DFT results

ZrO2 (P42/nmc) / r²SCAN+SOC (remark: doubtful) / direction-averaged hole mass mh (harmonic mean): 1.515 m₀
Pb2TiSnO6 (P4mm), +2.4% biaxial strain in the (110) plane / DFT-PBEsol / direction-averaged hole mass mh (harmonic mean): 0.671 m₀ / elastic strain energy: 9.599 meV atom⁻¹ / average in-plane stress (σxx + σyy)/2 (tensile > 0): 4.982 GPa
cubic BAs, at 3 GPa / DFT (LDA) / direction-averaged hole mass mh (harmonic mean): 0.235 m₀
ordered W0.5Mo0.5O3 (P4cc), +1% biaxial strain in the (110) plane / DFT-PBEsol (remark: doubtful) / direction-averaged hole mass mh (harmonic mean): 3.517 m₀
RbHg2BO3F2 (R32) / DFT-PBE (remark: doubtful) / direction-averaged hole mass mh (harmonic mean): 2.243 m₀
InAl2Sb3 (P1), +4.5% uniaxial strain along [001] / DFT-PBE (remark: doubtful: it relaxed to a cell whose proportions differ from the given one's by over 8%) / direction-averaged hole mass mh (harmonic mean): 0.056 m₀ / elastic strain energy: 13.26 meV atom⁻¹ / uniaxial stress (tension positive): 2.922 GPa
ordered InSe0.5S0.5 (Pmn21), -1.6% biaxial strain in the (001) plane / DFT-PBE / direction-averaged hole mass mh (harmonic mean): 0.562 m₀ / elastic strain energy: 1.833 meV atom⁻¹ / average in-plane stress (σxx + σyy)/2 (tensile > 0): -0.665 GPa
LaAlO3 (Imma), -1% uniaxial strain along [001] / DFT-PBEsol (remark: doubtful) / direction-averaged hole mass mh (harmonic mean): 1.721 m₀
thortveitite-type Mg2As2O7, +2% uniaxial strain along [100] / DFT (r2SCAN) (remark: doubtful) / direction-averaged hole mass mh (harmonic mean): 2.636 m₀
Na2MnF4 (I4/mmm) / r²SCAN+rVV10 (remark: doubtful) / direction-averaged hole mass mh (harmonic mean): 6.692 m₀
Hf2TiSnS8, nanosheet, +0.5% uniaxial strain in its plane, at right angles to a shortest lattice vector / DFT-PBE / direction-averaged hole mass mh (harmonic mean): 0.333 m₀
HfSiC2 (R3m) / WC (remark: doubtful) / direction-averaged hole mass mh (harmonic mean): 1.134 m₀
Hf2ZrSiO8 (I-4m2) / DFT-PBEsol / direction-averaged hole mass mh (harmonic mean): 2.877 m₀
NaAs (P212121), at 4 GPa / DFT (LDA) / direction-averaged hole mass mh (harmonic mean): 0.580 m₀
B2PN (P-4m2), -2.4% biaxial strain in the (001) plane, other dimensions held / DFT (r2SCAN) / direction-averaged hole mass mh (harmonic mean): 0.250 m₀ / elastic strain energy: 19.00 meV atom⁻¹ / average in-plane stress (σxx + σyy)/2 (tensile > 0): -14.88 GPa
Sr2ZrTiO6 (P4/mmm), at 1.5 GPa / DFT-PBE (remark: doubtful) / direction-averaged hole mass mh (harmonic mean): 1.304 m₀